Computed values

YPd2 [Cmcm] was studied in r2SCAN, where its volume-normalised absorption cross-section of a small spherical particle in water over 400–700 nm equals 16 μm²/μm³ and its volume-normalised absorption cross-section of a small spherical particle in water over 700–1350 nm equals 7.3 μm²/μm³.
BaNdCo2O5 [P4/mmm] was studied in r²SCAN+U, where its volume-normalised absorption cross-section of a small spherical particle in water over 400–700 nm equals 6.4 μm²/μm³ and its volume-normalised absorption cross-section of a small spherical particle in water over 700–1350 nm equals 16 μm²/μm³.